formula  space group  case  functional  remark  result
MgCdGa₄O₈  F-43m, no. 216  -  DFT-LDA  -  lowest zone-center optical phonon frequency (negative if imaginary) 128.5 cm⁻¹
cubic SrZrO₃  Pm-3m, no. 221  at 1.5 GPa  PBE0@PBE  -  calculated E_gap 5.96 eV
Cu₂InGaO₄  P-3m1, no. 164  (10-10) in-plane biaxial strain of +2.4%  PBE+D3(BJ)  -  strain-induced change in total energy 12.22 meV atom⁻¹; mean in-plane stress σ_∥ (positive = tensile) 6.255 GPa
NaInO₂  R-3m, no. 166  (0001) in-plane biaxial strain of +1.6%  DFT (PBE)  doubtful  m_h* (harmonic average over directions) 2.586 m_e
ScSn₂TaO₆  Pmm2, no. 25  -  SevenNet-l3i5 (machine-learned potential)  -  cell volume per atom 14.2 A^3/atom
ZrWSe5  I4mm  -  MACE-MPA-0 (machine-learned potential)  -  cell volume per atom 41.6 A^3/atom
InBNSb  P-6m2, no. 187  -  vdW-DF-cx  -  cell volume per atom 19.6 A^3/atom
Al2PSb  P4/mmm  at 3 GPa  DFT (PBEsol)  -  electronic DOS in a window of about ±0.2 eV centered on the Fermi energy 0.489 states/eV per atom
Zr₃CN  R3c, no. 161  (0001) in-plane biaxial strain of +1%  DFT (PBEsol)  -  lattice parameter a 5.713 Å; cell length c 15.70 Å; density 6.730 g cm⁻³; mean NN distance 2.273 Å; shortest Zr–neighbor distance in the first coordination shell 2.267 Å; longest Zr bond length in the first coordination shell 2.324 Å
SnGeN2  Ima2  -  PET-OMAD-S+D3(BJ) (machine-learned potential)  -  cell volume per atom 13.5 A^3/atom
InBNP  P3m1, no. 156  (0001) in-plane biaxial strain of -2.4%  DFT (PBEsol)  -  strain-induced change in total energy 16.25 meV atom⁻¹; mean in-plane stress σ_∥ (positive = tensile) -8.108 GPa
GeS₂  Ibam, no. 72  (001) in-plane biaxial strain of +2.4%  r2SCAN+D3(BJ)  -  m_h* (harmonic average over directions) 2.094 m_e; strain-induced change in total energy 1.919 meV atom⁻¹; mean in-plane stress σ_∥ (positive = tensile) 0.455 GPa
ScGa3Al4N8  Cm  -  MACE-MPA-0 (machine-learned potential)  -  cell volume per atom 11.5 A^3/atom
CoSnH₃  Cmcm, no. 63  +3% uniaxial deformation along [001], cell otherwise fixed  PBE+D3(BJ)  -  electronic DOS in a window of about ±0.2 eV centered on the Fermi energy 0.405 states/eV per atom; strain-induced change in total energy 2.476 meV atom⁻¹; σ_uniaxial (tensile > 0) 2.843 GPa
Sn₂Si₃Ge₄C  P3m1, no. 156  at 4 GPa  DFT (PBEsol)  doubtful: the k-mesh, or the interpolation on it, may be too coarse  density of states at the Fermi energy 0.259 states/eV per atom
InNbC₂  P6₃mc, no. 186  -  DFT (PBEsol)  -  lowest zone-center optical phonon frequency (negative if imaginary) 53.84 cm⁻¹
PbZnSeTe  P3m1, no. 156  -  DFT-LDA  doubtful: the gap is so narrow that the bands may be inverted  effective mass of electrons 0.34 m_e
TaZrTiS₆  -  two-dimensional (2D) nanosheet  DFT-LDA  -  electronic DOS in a window of about ±0.2 eV centered on the Fermi energy 0.450 states/eV per atom
CaPbTi₂O₆  P4mm, no. 99  at 2.5 GPa  DFT (PBE)  -  cell volume per atom 12.4 A^3/atom
In2AlP2As  P3m1  +3% biaxial strain in the (0001) plane, other dimensions held  HSE06@PBE  -  calculated minimum direct band gap 1.030 eV
defect chalcopyrite CdIn2Te4  I-4  -  DFT (PBE)  -  lowest zone-center optical phonon frequency (negative if imaginary) 45.18 cm⁻¹
half-Heusler ZrCoSb  -  -  DFT (PBE)  without LO-TO splitting  top zone-centre optical mode 227 cm⁻¹
VTaC₂  P-6, no. 174  -  PET-MAD-S 1.6 (machine-learned potential)  -  lowest zone-center optical phonon frequency (negative if imaginary) 134.0 cm⁻¹
Ga₃AlAs₃Sb  Cm, no. 8  uniaxial strain ∥ [001]: -1.6%  GFN1-xTB (tight binding)  -  strain-induced change in total energy 1.437 meV atom⁻¹; σ_uniaxial (tensile > 0) -1.152 GPa